First-principles data

Task: estimate the optPBE-vdW result for Y6Ni2LiCu3Al6 in P-6 (remark: doubtful: it includes the strain energy of another functional's geometry).
Answer: energy of mixing from Y3NiCu2Al3 and Y3NiLi2Al3 in the P-62m structure 2.665 meV/atom